Computed values

PBEsol run on Co4ScTi (F-43m) finished: density of states within about 0.2 eV of the Fermi energy = 1.096 states/eV per atom, shear modulus (VRH average) = 96.97 GPa, isotropic Young's modulus in the Voigt–Reuss–Hill (VRH) scheme = 251.2 GPa, elastic constant C11 = 301.4 GPa, elastic constant C12 = 155.6 GPa, elastic constant C44 = 117.3 GPa